| compound | space group | theory | DOS at E_F [per eV per atom] |
|---|---|---|---|
| Cr₄Mo | I4/m | DFT-r2SCAN | 0.22 |
| Au₅AgPd₆ | Cmmm | DFT-r2SCAN | 0.58 |
| Ba2Zn4SnSi3 | P4mm | DFT-r2SCAN | 0.16 |
| La6IrPd5 | Immm | DFT-r2SCAN | 0.70 |
| Al₄FeY | P2₁/m | DFT-r2SCAN | 0.33 |
| Ta₃Ti₃Sb₂ | R32 | DFT-r2SCAN | 1.12 |
| Rh₂La₅Sb | I4/mcm | DFT-r2SCAN | 0.72 |
| Ti₃CN₂ | Immm | DFT-r2SCAN | 0.36 |
| GaZnAuNb | Pmmm | DFT-r2SCAN | 0.36 |
| Sc2Pd2In | P4/mbm | DFT-r2SCAN | 0.43 |
| ordered NiGa₀.₅Al₀.₅ | P4/mmm | DFT-r2SCAN | 0.40 |
| ordered VTe₁.₅Se₀.₅ | C2/m | r²SCAN+rVV10 | 0.48 |
| PdRhCa | Imma | DFT-r2SCAN | 0.58 |
| Zn₃CuSc₂ | Pmm2 | DFT-r2SCAN | 0.50 |
| Al₁₂PdMg₁₆ | Cm | DFT-r2SCAN | 0.32 |
| LaCu3Ge | Cmcm | DFT-r2SCAN | 0.43 |
| BaAgAu4In2 | R-3m | DFT-r2SCAN | 0.39 |
| GaCo₈Sc₃ | R3m | DFT-r2SCAN | 1.00 |
| Pd₃CaO₄ | Pm3̄n | DFT-r2SCAN | 0.13 |
| Co₂Zr₅ | C2/c | DFT-r2SCAN | 0.78 |
| Ag₂CuY | Cmcm | DFT-r2SCAN | 0.48 |
| In₃RhLa₈ | P6₃mc | DFT-r2SCAN | 0.42 |
| Ga₂PdMgSc₄ | R3̄m | DFT-r2SCAN | 0.42 |
| VWMo2 | P4/mmm | DFT-r2SCAN | 0.45 |